With Boltzmann equation in the hybrid HSE06, we obtain for monoclinic CuTaO3 [C2/m] a HSE06 BTE fraction of phonon thermal conductivity arising from intermode tunneling at 300 K of 7.01 %, a HSE06 Boltzmann-transport lattice thermal conductivity anisotropy (highest/lowest direction) at 300 K of 2.73, a smallest eigenvalue of κ_lat (HSE06, phonon BTE, T = 300 K) of 2.53 W/(m·K), an average fractional linewidth Γ/ω at T = 300 K from the HSE06 phonon BTE of 2.33 %, an orientationally averaged κ_ph at T = 300 K from the BTE with HSE06 force constants of 4.33 W/(m·K) and an orientation-averaged phonon thermal conductivity at 300 K for a crystallite size of 20 nm, calculated with the HSE06 hybrid functional of 1.62 W/(m·K). With Boltzmann equation in the hybrid HSE06, we obtain for tetragonal Ag2MgGeO4 [I-4] a HSE06 BTE fraction of phonon thermal conductivity arising from intermode tunneling at 300 K of 29.46 %, a HSE06 Boltzmann-transport lattice thermal conductivity anisotropy (highest/lowest direction) at 300 K of 1.17, a smallest eigenvalue of κ_lat (HSE06, phonon BTE, T = 300 K) of 0.94 W/(m·K), an average fractional linewidth Γ/ω at T = 300 K from the HSE06 phonon BTE of 6.84 % and a κ_l,avg (HSE06, T = 300 K) of 1 W/(m·K). Calculations on Y2GeP [Cmcm] with Boltzmann equation in the hybrid HSE06 yield a HSE06 BTE fraction of phonon thermal conductivity arising from intermode tunneling at 300 K of 1.98 % and an average fractional linewidth Γ/ω at T = 300 K from the HSE06 phonon BTE of 0.88 %. With Boltzmann equation in the hybrid HSE06, we obtain for chalcopyrite BeSnAs2 [I-42d] a HSE06 BTE fraction of phonon thermal conductivity arising from intermode tunneling at 300 K of 0.00 %, a HSE06 Boltzmann-transport lattice thermal conductivity anisotropy (highest/lowest direction) at 300 K of 1.13, a smallest eigenvalue of κ_lat (HSE06, phonon BTE, T = 300 K) of 24.99 W/(m·K), an average fractional linewidth Γ/ω at T = 300 K from the HSE06 phonon BTE of 0.30 % and a κ_l,avg (HSE06, T = 300 K) of 27.2 W/(m·K). Calculations on SnAsN3 [P21] with Boltzmann equation in the hybrid HSE06 yield a HSE06 BTE fraction of phonon thermal conductivity arising from intermode tunneling at 300 K of 0.88 %, a HSE06 Boltzmann-transport lattice thermal conductivity anisotropy (highest/lowest direction) at 300 K of 1.24, a smallest eigenvalue of κ_lat (HSE06, phonon BTE, T = 300 K) of 9.74 W/(m·K), an average fractional linewidth Γ/ω at T = 300 K from the HSE06 phonon BTE of 1.10 % and a κ_l,avg (HSE06, T = 300 K) of 11.3 W/(m·K). With Boltzmann equation in the hybrid HSE06, we obtain for orthorhombic Ho2CuS [Cmcm] a HSE06 BTE fraction of phonon thermal conductivity arising from intermode tunneling at 300 K of 1.33 % and an average fractional linewidth Γ/ω at T = 300 K from the HSE06 phonon BTE of 0.90 %. Calculations on monoclinic Ba2ZnO3 [C2/c] with Boltzmann equation in the hybrid HSE06 yield a HSE06 BTE fraction of phonon thermal conductivity arising from intermode tunneling at 300 K of 25.30 %, a κ_L,max/κ_L,min (HSE06, 300 K) of 1.15, a HSE06 lattice thermal conductivity along the least conductive direction at 300 K of 1.56 W/(m·K), an average frequency-normalised phonon broadening at 300 K at the HSE06 level of 4.8 % and an orientationally averaged κ_ph at T = 300 K from the BTE with HSE06 force constants of 1.65 W/(m·K). With Boltzmann equation in the hybrid HSE06, we obtain for Sc2SiS [Cmcm] a HSE06 BTE fraction of phonon thermal conductivity arising from intermode tunneling at 300 K of 1.04 % and an average frequency-normalised phonon broadening at 300 K at the HSE06 level of 0.6 %. Calculations on hexagonal RbYTe2 [P6_3/mmc] with Boltzmann equation in the hybrid HSE06 yield a HSE06 BTE fraction of phonon thermal conductivity arising from intermode tunneling at 300 K of 3.59 %, a κ_L,max/κ_L,min (HSE06, 300 K) of 2.06, a HSE06 lattice thermal conductivity along the least conductive direction at 300 K of 1.27 W/(m·K), an average frequency-normalised phonon broadening at 300 K at the HSE06 level of 1.6 % and an orientationally averaged κ_ph at T = 300 K from the BTE with HSE06 force constants of 2.17 W/(m·K). With Boltzmann equation in the hybrid HSE06, we obtain for rhombohedral LaPr3Al4O12 [R32] a HSE06 BTE fraction of phonon thermal conductivity arising from intermode tunneling at 300 K of 14.62 %, a HSE06 Boltzmann-transport lattice thermal conductivity anisotropy (highest/lowest direction) at 300 K of 1.40, a smallest eigenvalue of κ_lat (HSE06, phonon BTE, T = 300 K) of 6.29 W/(m·K), an average fractional linewidth Γ/ω at T = 300 K from the HSE06 phonon BTE of 2.48 % and a κ_l,avg (HSE06, T = 300 K) of 7.1 W/(m·K). Calculations on monoclinic LuYO2(O2) [Cm] with Boltzmann equation in the hybrid HSE06 yield a HSE06 BTE fraction of phonon thermal conductivity arising from intermode tunneling at 300 K of 1.11 %, a HSE06 Boltzmann-transport lattice thermal conductivity anisotropy (highest/lowest direction) at 300 K of 1.40, a HSE06 lattice thermal conductivity along the least conductive direction at 300 K of 11.7 W/(m·K), an average fractional linewidth Γ/ω at T = 300 K from the HSE06 phonon BTE of 1.28 % and an orientationally averaged κ_ph at T = 300 K from the BTE with HSE06 force constants of 14.60 W/(m·K). Calculations on ferropseudobrookite (FeTi2O5) with Boltzmann equation in the hybrid HSE06 yield a HSE06 BTE fraction of phonon thermal conductivity arising from intermode tunneling at 300 K of 9.70 % and an average frequency-normalised phonon broadening at 300 K at the HSE06 level of 3.5 %. With Boltzmann equation in the hybrid HSE06, we obtain for monoclinic Lu2HgO4 [C2/m] a HSE06 BTE fraction of phonon thermal conductivity arising from intermode tunneling at 300 K of 11.00 %, a HSE06 Boltzmann-transport lattice thermal conductivity anisotropy (highest/lowest direction) at 300 K of 1.41, a HSE06 lattice thermal conductivity along the least conductive direction at 300 K of 2.80 W/(m·K), an average fractional linewidth Γ/ω at T = 300 K from the HSE06 phonon BTE of 3.10 % and an orientationally averaged κ_ph at T = 300 K from the BTE with HSE06 force constants of 3.35 W/(m·K). Calculations on tetragonal InAlP2 [P-4m2] with Boltzmann equation in the hybrid HSE06 yield a HSE06 BTE fraction of phonon thermal conductivity arising from intermode tunneling at 300 K of 0.15 %, a HSE06 Boltzmann-transport lattice thermal conductivity anisotropy (highest/lowest direction) at 300 K of 1.45, a smallest eigenvalue of κ_lat (HSE06, phonon BTE, T = 300 K) of 30.33 W/(m·K), an average fractional linewidth Γ/ω at T = 300 K from the HSE06 phonon BTE of 0.54 % and a κ_l,avg (HSE06, T = 300 K) of 39.5 W/(m·K). Calculations on orthorhombic GeO [P2_12_12_1] with Boltzmann equation in the hybrid HSE06 yield a HSE06 BTE fraction of phonon thermal conductivity arising from intermode tunneling at 300 K of 8.87 %, a κ_L,max/κ_L,min (HSE06, 300 K) of 1.07, a HSE06 lattice thermal conductivity along the least conductive direction at 300 K of 2.67 W/(m·K), an average frequency-normalised phonon broadening at 300 K at the HSE06 level of 2.7 % and an orientationally averaged κ_ph at T = 300 K from the BTE with HSE06 force constants of 2.75 W/(m·K). With Boltzmann equation in the hybrid HSE06, we obtain for monoclinic Cu2MgIn2S5 [Cm] a HSE06 BTE fraction of phonon thermal conductivity arising from intermode tunneling at 300 K of 3.00 %, a HSE06 Boltzmann-transport lattice thermal conductivity anisotropy (highest/lowest direction) at 300 K of 1.27, a smallest eigenvalue of κ_lat (HSE06, phonon BTE, T = 300 K) of 4.79 W/(m·K), an average fractional linewidth Γ/ω at T = 300 K from the HSE06 phonon BTE of 3.20 % and a κ_l,avg (HSE06, T = 300 K) of 5.4 W/(m·K).